{"compound": "gas-phase TaH(CH3)3Cl···AlH3 adduct formed prior to ligand exchange to TaH2(CH3)3 and AlH2Cl", "system": "singlet", "method": "ωB97X-D3(BJ)", "S − S(separated reactants) at 298 K and 1 bar [J/(mol K)]": -158.7, "d(Ta–Al) of the additional bond between the reactants [Å]": 2.83, "MBO of the extra Ta–Al bond between the two reactants": 0.45, "d(H–Al) of the additional bond between the reactants [Å]": 1.69, "MBO of the extra H–Al bond between the two reactants": 0.46, "net charge of the first reactant fragment from Hirshfeld population analysis [e]": 0.03}
{"compound": "reaction intermediate (CrO2Cl2 + BCl3 → CrO(BCl2O)Cl3, addition, gas phase)", "system": "singlet, with both the old and the new bonds", "method": "ωB97X-D3(BJ)", "S − S(separated reactants) at 298 K and 1 bar [J/(mol K)]": -163.9, "net charge of the first reactant fragment from Hirshfeld population analysis [e]": 0.08}